[r2SCAN] MgSnO2F2 in Pmma, element: Sn: range of the isomer shifts of ¹¹⁹Sn's sites = 0.01 mm/s, quadrupole splitting of ¹¹⁹Sn = 0.91 mm/s
[r2SCAN] HfTaPt4 in Amm2, #38: formation energy = -0.98 eV/atom
[r2SCAN] Bi4In8Ga4O21 in Cm, #8: density = 7.58 g/cm³, energy above competing phases = 85 meV/atom, cohesive energy = 4.35 eV/atom, states at Fermi level = 0.05 per eV per atom
[r2SCAN] β-TiCu3: density = 7.86 g/cm³, energy above competing phases = 7 meV/atom, cohesive energy = 4.19 eV/atom, states at Fermi level = 0.64 per eV per atom
[r2SCAN+rVV10] Mg2PbAs2 in Pnma: volume = 25.6 Å³/atom
[HSE06] CaRuO4 in Pbcn, #60: computed least direct gap = 2.16 eV
[r2SCAN+rVV10] ordered Mg0.25Hg0.75S in I-42m, #121: net magnetic moment = 0.00 μB/atom
[r2SCAN] Cr5C4N in Amm2, (001) surface, no spin: surface energy = 3.65 J/m2
[r2SCAN+rVV10] Sr4Ge3N2 in P21/m, #11: bulk modulus = 54 GPa
[r2SCAN] Sc3SeS3 in I4132: formation energy = -2.11 eV/atom
[r2SCAN+rVV10, for the best-conducting or the mean polarisation] Na2PdSn in F-43m, #216 (remark: above a zero of ε1 at 2.43 eV that is too damped to count): energy of the lowest plasmon for the best-conducting or the mean polarisation = 11.38 eV
[Meep, on r2SCAN with the gap of HSE06] CaTi2SnO6 in P21/m, #11: efficiency of a flat lens's zone at 633 nm = 65 %